Calculated properties

GdFeC2 (space group Amm2) by HSE06 (remark: doubtful: it includes the strain energy of another functional's geometry) → enthalpy of formation -0.07 eV atom⁻¹
1T-hafnium ditelluride, iodine atom occupying a tellurium lattice site (ITe), substitution level 1/18 by r²SCAN+D3(BJ) → substitution energy -0.25 eV
CaBSi (space group P-6m2) by WC → density of states within about 0.2 eV of the Fermi energy 0.341 states/eV per atom, avg. Fermi velocity vF 6.023 10⁵ m/s
AgCu3 (space group Imma) by SevenNet-0 (machine-learned potential) → enthalpy of formation 0.07 eV atom⁻¹